At the PBE level, the Ta2NbCN2(010) surface (Amm2, orthorhombic) (4.6 Å film) shows a vacuum work function of 4.4 eV.
At the LDA level, a neutral palladium-site vacancy (12-fold site) in Pt3Pd2Ni3Si4 (Pm, monoclinic) (24-atom cell) shows a DOS near EF (about ±0.4 eV) of 0.244 states/eV per atom.
According to PET-MAD-S 1.6+D3(BJ) (machine-learned potential), TiSnF8 (Cmmm, orthorhombic) has a ΔEf of -3.1 eV/atom.
At the WC level, a 2D form of CrI2Cl shows a computed energy gap of 1.2 eV.